- ordered KPbAs0.5Sb0.5 [P3m1, #156], neutral interstitial antimony, 24-atom cell, from the pure elements: PBEsol+D3(BJ) (remark: doubtful: it includes the strain energy of another functional's geometry) ΔEf 1.25 eV
- TeBr4 [C2/c, #15], neutral helium in an interstitial position, 30-atom cell, Te-rich: r2SCAN+D3(BJ) ΔEf 0.25 eV
- ordered Sn0.0625Ge0.5625Si0.375 [R3m, #160], neutral germanium vacancy (site 2 of 9), 48-atom cell, from the pure elements: PBEsol (remark: doubtful) ΔEf 2.51 eV
- Sc2Pt9Zn [P4/mmm], neutral Pt vacancy (site 4 of 4), 24-atom cell, from the pure elements: MACE-MPA-0 (machine-learned potential) ΔEf 1.42 eV
- ZnY3 [P4/mmm, #123], neutral interstitial zinc, 32-atom cell, Y-rich: HSE06 (remark: doubtful: it includes the strain energy of another functional's geometry) ΔEf 1.19 eV
- ordered In0.8Ga0.2P [I-4, #82], neutral indium vacancy, 30-atom cell, from the pure elements: SevenNet-l3i5 (machine-learned potential) ΔEf 2.99 eV
- WNbS3Te [Pm, #6], neutral niobium on the tungsten site, 36-atom cell, from the pure elements: r2SCAN+D3(BJ) ΔEf -1.02 eV
- Sn5Ge2Si5 [P1], neutral Si vacancy (next to 2 Ge, 1 Si and 1 Sn), 24-atom cell, from the pure elements: vdW-DF3-opt1 (remark: doubtful: it includes the strain energy of another functional's geometry) ΔEf 0.95 eV
- Ge2BiSbSe5 [Cm, #8], neutral bismuth on the antimony site, 36-atom cell, from the pure elements: LDA (remark: doubtful: it includes the strain energy of another functional's geometry) ΔEf -0.23 eV
- ZrPt3TeSe7 [P3m1, #156], neutral platinum vacancy (site 3 of 3), 36-atom cell, from the pure elements: PET-MAD-S 1.6 (machine-learned potential) (remark: doubtful: it includes the strain energy of another functional's geometry) ΔEf 2.91 eV
- BaIrP [P213], neutral Xe interstitial, 48-atom cell, from the pure elements: r2SCAN+SOC (remark: doubtful: it includes the strain energy of another functional's geometry) ΔEf 7.85 eV
- SnZnCu2O4 [C2/m, #12], neutral tin vacancy, 32-atom cell, from the pure elements: r2SCAN+D3(BJ) ΔEf 6.89 eV
- Cd6Se5Te [Pmm2, #25], neutral tellurium on the selenium site (site 2 of 3), 24-atom cell, from the pure elements: TM (remark: doubtful: it includes the strain energy of another functional's geometry) ΔEf 0.42 eV
- Al5Ag [P3m1, #156], neutral interstitial aluminum, 48-atom cell, Al-rich: MS1 (remark: doubtful: it includes the strain energy of another functional's geometry) ΔEf 2.28 eV
- CuAuMg4 [I422, #97], neutral gold vacancy, 48-atom cell, from the pure elements: r2SCAN ΔEf 2.13 eV
- Mn2Pd7Sn3 [I4/mmm], neutral Mn-on-Sn antisite (8-fold site), 24-atom cell, from the pure elements: PBEsol (remark: doubtful: it relaxed to a cell whose proportions differ from the given one's by over 8%) ΔEf 1.38 eV
- CaLiAs [P4/nmm, #129], neutral lithium on the calcium site, 24-atom cell, from the pure elements: PET-OMat-S (machine-learned potential) ΔEf 1.50 eV
- YNb2Pd9 [P4/mmm], neutral Pd vacancy (site 2 of 4), 24-atom cell, from the pure elements: PET-OMat-S (machine-learned potential) ΔEf 2.20 eV
- ordered Ta0.5Nb0.5W3 [P4/mmm, #123], neutral niobium on the tantalum site, 32-atom cell, from the pure elements: PBEsol ΔEf 0.09 eV
- VB2F8 [C2/m, #12], neutral lithium in an interstitial position, 33-atom cell, from the pure elements: r2SCAN+D3(BJ) (remark: doubtful) ΔEf -0.27 eV
- SnMg3SrN4 [Cm, #8], neutral nitrogen vacancy (site 3 of 4), 27-atom cell, from the pure elements: MS0 (remark: doubtful: it includes the strain energy of another functional's geometry) ΔEf 2.97 eV
- GaCoFe [I4mm, #107], neutral iron vacancy, 27-atom cell, from the pure elements: PBEsol ΔEf 0.92 eV
- Zn3CdBe3S7 [R3m, #160], neutral beryllium vacancy (site 1 of 3), 42-atom cell, from the pure elements: SevenNet-l3i5 (machine-learned potential) ΔEf 4.16 eV
- GaGeSb [P-3m1, #164], neutral antimony on the germanium site, 24-atom cell, from the pure elements: PBEsol ΔEf 0.56 eV
- ordered Hf0.2Zr0.8Se2 [C2/m, #12], neutral interstitial selenium, 30-atom cell, from the pure elements: r2SCAN+D3(BJ) ΔEf 1.51 eV
- ScIrAu2 [P4/mmm], neutral Ir-on-Au antisite, 32-atom cell, from the pure elements: r2SCAN+SOC (remark: doubtful: it includes the strain energy of another functional's geometry) ΔEf 0.00 eV
- AlIn6Sb7 [Imm2, #44], neutral aluminum on the antimony site (site 4 of 4), 28-atom cell, from the pure elements: HSE06 (remark: doubtful: it includes the strain energy of another functional's geometry) ΔEf 2.54 eV
- Nb5Ta2Ti [I4/mmm, #139], neutral titanium on the niobium site (next to 8 Nb), 32-atom cell, from the pure elements: PBEsol ΔEf 0.19 eV
- double perovskite ReLa2LiO6, neutral lithium on the lanthanum site, 40-atom cell, from the pure elements: MS0 (remark: doubtful: it includes the strain energy of another functional's geometry) ΔEf 3.88 eV
- Mo3TiSTe7 [Pm, #6], neutral tellurium vacancy (site 7 of 7), 24-atom cell, from the pure elements: rVV10 ΔEf 2.67 eV
- Y3Sc4N7 [Immm], neutral N vacancy (site 2 of 4), 28-atom cell, from the pure elements: HSE06 (remark: doubtful: it includes the strain energy of another functional's geometry) ΔEf 3.61 eV
- Pb3Cd3S4Se2 [Cm], neutral Pb vacancy (site 1 of 3), 36-atom cell, from the pure elements: LDA ΔEf 2.06 eV